DFT results

According to r2SCAN, a (111) slab of Ni2Zn3Ge (Fd-3m) (Ni termination above 3 Ge and, on the other side, 3 Zn termination above 3 Ni) has a surface energy γ̄ (mean of top and bottom surfaces) of 1.43 J m-2 and a mean surface stress (fxx + fyy)/2 (tension positive) of 1.9 N/m.

According to r2SCAN, a (111) slab of MnGa3 (P4_2/mnm) (2 Ga termination above Mn and, on the other side, Ga termination above 2 Ga) has a surface energy γ̄ (mean of top and bottom surfaces) of 1.06 J m-2 and a mean surface stress (fxx + fyy)/2 (tension positive) of 0.4 N/m.

According to r2SCAN, a (100) slab of ScZr3N (Pm-3m) (Zr2N termination above ScZr and, on the other side, ScZr termination above Zr2N) has a surface energy γ̄ (mean of top and bottom surfaces) of 1.58 J m-2 and a mean surface stress (fxx + fyy)/2 (tension positive) of 2.7 N/m.

According to r2SCAN, a (110) slab of Ca2Au2Pb (P4/mbm) (2 Pb termination above Ca and, on the other side, Ca termination above Au) has a surface energy γ̄ (mean of top and bottom surfaces) of 0.83 J m-2 and a mean surface stress (fxx + fyy)/2 (tension positive) of 0.7 N/m.

According to r2SCAN, a (010) slab of GaAl3N4 (Pm) (Al2N2 termination above GaAlN2 and, on the other side, GaAlN2 termination above Al2N2) has a surface energy γ̄ (mean of top and bottom surfaces) of 2.36 J m-2, a position of filled surface states above the valence band edge of 0.17 eV, a lowest empty surface level below the bottom of the conduction band of 0.60 eV and a mean surface stress (fxx + fyy)/2 (tension positive) of -0.9 N/m.

At the r²SCAN+rVV10 level, a (100) slab of Mg3HgSe4 (P-43m) (Mg (out of MgHg) termination above 2 Se and, on the other side, Hg (out of MgHg) termination above 2 Se) shows a surface energy γ̄ (mean of top and bottom surfaces) of 0.61 J m-2 and a mean surface stress (fxx + fyy)/2 (tension positive) of -0.2 N/m.

At the r2SCAN level, a (111) slab of Ti7WN8 (Fm-3m) (half a layer of Ti termination above 4 N) shows a surface energy γ̄ (mean of top and bottom surfaces) of 2.99 J m-2 and a mean surface stress (fxx + fyy)/2 (tension positive) of -0.3 N/m.

At the r²SCAN+rVV10 level, a (111) slab of NiS6F2 (C2/m) (F (out of SF) termination above Ni, F (out of SF) and S and, on the other side, S termination above S, S (out of SF), S (out of SF) and S) shows a surface energy γ̄ (mean of top and bottom surfaces) of 0.41 J m-2, a lowest empty surface level below the bottom of the conduction band of 0.51 eV and a mean surface stress (fxx + fyy)/2 (tension positive) of 0.1 N/m.

According to r2SCAN, a (101) slab of CuMg7O8 (P4/mmm) (Mg2O2 termination above Mg2O2 and CuMgO2 and, on the other side, Mg2O2 termination above CuMgO2) has a surface energy γ̄ (mean of top and bottom surfaces) of 1.73 J m-2 and a mean surface stress (fxx + fyy)/2 (tension positive) of 2.0 N/m.

At the r2SCAN level, a (101) slab of Sr3CaIr2O9 (P2_1/c) (half a layer of O termination above Sr2O0.5 (out of Sr3O) and O and, on the other side, SrO0.5 (out of Sr3O) termination above half a layer of O and 3 O) shows a surface energy γ̄ (mean of top and bottom surfaces) of 1.18 J m-2 and a mean surface stress (fxx + fyy)/2 (tension positive) of 0.6 N/m.

According to r2SCAN, a (001) slab of La2Pd4GaSi3 (P-4m2) (La termination above Si and, on the other side, Pd termination above GaSi) has a surface energy γ̄ (mean of top and bottom surfaces) of 1.55 J m-2 and a mean surface stress (fxx + fyy)/2 (tension positive) of 0.7 N/m.

According to r2SCAN, a (111) slab of D03 FeCo3 (Fe termination above Co and, on the other side, Co termination above Co and Co) has a surface energy γ̄ (mean of top and bottom surfaces) of 2.63 J m-2 and a mean surface stress (fxx + fyy)/2 (tension positive) of 2.1 N/m.

According to r2SCAN, a (10-10) slab of La2In (P-6m2) (half a layer of La termination above LaIn) has a surface energy γ̄ (mean of top and bottom surfaces) of 0.88 J m-2 and a mean surface stress (fxx + fyy)/2 (tension positive) of 0.8 N/m.

At the r2SCAN level, the (100) surface of L12 MnZn3 (Pm-3m) (ending in 2 Zn over MnZn and, on the other side, ending in MnZn over 2 Zn) shows a surface energy γ̄ (mean of top and bottom surfaces) of 1.39 J m-2 and a mean surface stress (fxx + fyy)/2 (tension positive) of 0.6 N/m.

At the r2SCAN level, a (10-10) slab of BaSn5 (P6/mmm) (BaSn termination above 2 Sn and, on the other side, 2 Sn termination above 2 Sn) shows a surface energy γ̄ (mean of top and bottom surfaces) of 0.44 J m-2 and a mean surface stress (fxx + fyy)/2 (tension positive) of 0.0 N/m.

According to r2SCAN, a (100) slab of Ba2NdRuO6 (C2/m) (O termination above 2 Ba and, on the other side, 2 O termination above NdRu) has a surface energy γ̄ (mean of top and bottom surfaces) of 1.00 J m-2, a position of filled surface states above the valence band edge of 0.39 eV and a mean surface stress (fxx + fyy)/2 (tension positive) of 1.0 N/m.

According to r2SCAN, a (001) slab of GdNiSb2 (P4/nmm) (2 Sb termination above Gd and, on the other side, Gd termination above Sb) has a surface energy γ̄ (mean of top and bottom surfaces) of 0.87 J m-2 and a mean surface stress (fxx + fyy)/2 (tension positive) of 0.8 N/m.

At the r2SCAN level, a (0001) slab of Zr6MnTe2 (P-62m) (Zr3Te2 termination above Zr3Mn and, on the other side, Zr3Mn termination above Zr3Te2) shows a surface energy γ̄ (mean of top and bottom surfaces) of 1.51 J m-2 and a mean surface stress (fxx + fyy)/2 (tension positive) of 0.6 N/m.

At the r2SCAN level, a (110) slab of Ti5NbSb2 (P-4m2) (2 Sb termination above 2 Ti and, on the other side, 2 Ti termination above TiNb) shows a surface energy γ̄ (mean of top and bottom surfaces) of 1.66 J m-2 and a mean surface stress (fxx + fyy)/2 (tension positive) of 2.2 N/m.

At the r2SCAN level, a (111) slab of Sr4Ir6O19 (I23) (O termination above SrO3 and, on the other side, 3 O termination above 6 O) shows a surface energy γ̄ (mean of top and bottom surfaces) of 1.24 J m-2 and a mean surface stress (fxx + fyy)/2 (tension positive) of 0.4 N/m.

At the r2SCAN level, a (001) slab of ortho-II YBCO6.5 (2 Cu termination above 4 O and, on the other side, 2 Ba termination above O) shows a surface energy γ̄ (mean of top and bottom surfaces) of 0.92 J m-2 and a mean surface stress (fxx + fyy)/2 (tension positive) of 1.7 N/m.

According to r2SCAN, the (001) surface of Sc2Mg2AgAu2Zn (P-4m2) (ending in AuZn over ScMg and, on the other side, ending in ScMg over AgAu) has a surface energy γ̄ (mean of top and bottom surfaces) of 1.47 J m-2 and a mean surface stress (fxx + fyy)/2 (tension positive) of 1.2 N/m.

According to r2SCAN, a (10-11) slab of Ag3NSeO3 (R3c) (half a layer of O termination above AgNO and, on the other side, half a layer of O termination above O and Ag) has a surface energy γ̄ (mean of top and bottom surfaces) of 0.63 J m-2, a lowest empty surface level below the bottom of the conduction band of 0.74 eV and a mean surface stress (fxx + fyy)/2 (tension positive) of 0.4 N/m.

According to r2SCAN, a (101) slab of LaCu2Ge2 (I4/mmm) (Cu termination above Ge and, on the other side, La termination above Cu) has a surface energy γ̄ (mean of top and bottom surfaces) of 1.42 J m-2 and a mean surface stress (fxx + fyy)/2 (tension positive) of 0.8 N/m.